First-principles data

With DFT (r2SCAN), we obtain for Mg2AlGe (P21/m, no. 11) an interband part of Im ε(ω) at a photon energy of 3 eV of 20 and an interband part of Im ε(ω) at a photon energy of 5 eV of 4.2.
With DFT (r2SCAN), we obtain for Mg3TiPd2 (Fd-3m, no. 227) a bare intraband plasma frequency ħω_p of 2.65 eV, a lowest plasmon energy of 10.64 eV, a −ε1/ε2 at 633 nm of 0.07, a solar absorptance of an opaque sample of 38 %, a luminous transmittance T_lum for a 10 nm thin film of 16 % and an interband ε2 averaged over 800–2500 nm of 38.
Calculations on MgIn3Ga3 (R-3, no. 148) with DFT (r2SCAN) yield a real part of the relative permittivity at 633 nm of -46 and an ε″(633 nm) of 20.
Calculations on YSc4O (Cmcm, no. 63) with DFT (r2SCAN) yield a number of electrons in occupied 4d states per Y atom of 2.5, a band center ε_4d − EF of occupied Y states of -0.93 eV, a number of electrons in occupied 3d states per Sc atom of 1.8, a band center ε_3d − EF of occupied Sc states of -0.93 eV, a number of electrons in occupied 2p states per O atom of 5.0 and a band center ε_2p − EF of occupied O states of -6.07 eV.